Crystal & System & Theory & Remark & Result \\
\hline
amorphous ternary oxide containing gallium and zinc in a mole ratio of 5 to 1 & O atom (bonded to 2 Ga and 1 Zn; 2.81 Å from the defect) at interstitial H (charge -1; as H on metal; nearest metals Ga at 1.5 Å, Zn at 2.1 Å, Ga at 2.5 Å, Ga at 2.8 Å and Ga at 2.9 Å) & r²SCAN & such values missed their lab check; a learned potential made the glass; usually not the lowest form at this charge & quadrupole coupling C_Q of ¹⁷O 5.96 MHz; field-gradient asymmetry η 0.10 \\
amorphous In-Ga-Zn oxide (In:Ga:Zn = 5:1:6) & O atom (bonded to 2 In and 2 Zn at 1.95 to 2.25 Å), defect-free, quenched sample 7 & r²SCAN & such values missed their lab check; a learned potential made the glass & quadrupole coupling C_Q of ¹⁷O -1.99 MHz; field-gradient asymmetry η 0.84 \\
amorphous In-Ga-Zn oxide (In:Ga:Zn = 1:3:6) & O atom (bonded to 1 Ga and 2 Zn; 3.12 Å from the defect) (the higher in coupling of 2 such) at interstitial H (charge -1; as H on metal; nearest metals Zn at 1.7 Å, Zn at 1.7 Å, Zn at 3.1 Å, Zn at 3.1 Å and Zn at 3.3 Å) & LAK on r2SCAN geometries & such values missed their lab check; a learned potential made the glass; usually not the lowest form at this charge & quadrupole coupling C_Q of ¹⁷O 4.64 MHz \\
amorphous In-Ga-Zn oxide (In:Ga:Zn = 2:1:1) & O atom (bonded to 1 In, 1 Ga and 2 Zn; 2.60 Å from the defect) at an O vacancy holding one H (charge -1; as H on metal; the missing O was bonded to 2 In and 1 Ga; nearest metals In at 2.0 Å, In at 2.1 Å, Ga at 2.1 Å, Zn at 2.7 Å and Zn at 3.2 Å) & LAK on r2SCAN geometries & such values missed their lab check; a learned potential made the glass; it may ionize in a larger cell; metals trap two of the electrons, and in HSE06 such forms are almost never as stable as charge +1 & quadrupole coupling C_Q of ¹⁷O -3.19 MHz \\
amorphous In-Ga oxide (In:Ga = 2:1) & O atom (bonded to 3 In and 1 Ga; 3.93 Å from the defect) at an O vacancy (charge 0; the missing O was bonded to 2 In and 1 Ga; nearest metals In at 1.7 Å, In at 1.9 Å, Ga at 2.0 Å, In at 3.6 Å and In at 3.8 Å) & r²SCAN & such values missed their lab check; a learned potential made the glass & quadrupole coupling C_Q of ¹⁷O 2.08 MHz; field-gradient asymmetry η 0.62 \\
amorphous In-Ga oxide (In:Ga = 1:5) & O atom (bonded to 3 Ga; 3.23 Å from the defect) at an O vacancy holding one H (charge +1; as H on metal; the missing O was bonded to 1 In and 2 Ga; nearest metals Ga at 1.7 Å, In at 2.2 Å, Ga at 2.8 Å, Ga at 3.0 Å and Ga at 3.3 Å) & r²SCAN & such values missed their lab check; a learned potential made the glass; includes a lasting rearrangement of the glass & quadrupole coupling C_Q of ¹⁷O 6.10 MHz; field-gradient asymmetry η 0.41 \\
amorphous ternary oxide containing gallium and zinc in a mole ratio of 1 to 1 & O atom (bonded to 1 Ga and 3 Zn; 3.27 Å from the defect) at an O vacancy holding one H (charge -1; as H on metal; the missing O was bonded to 2 Ga and 1 Zn; nearest metals Zn at 1.7 Å, Ga at 1.7 Å, Ga at 2.1 Å, Zn at 3.4 Å and Ga at 3.5 Å) & HSE06 on r2SCAN geometries & such values missed their lab check; a learned potential made the glass; metals trap two of the electrons & quadrupole coupling C_Q of ¹⁷O -2.82 MHz \\
amorphous ternary oxide containing indium and gallium in a mole ratio of 1 to 2 & O atom (bonded to 2 In and 1 Ga at 1.88 to 2.16 Å), non-defective cell, melt-quench realization 5 & HSE06 on r2SCAN geometries & such values missed their lab check; a learned potential made the glass & quadrupole coupling C_Q of ¹⁷O 4.45 MHz \\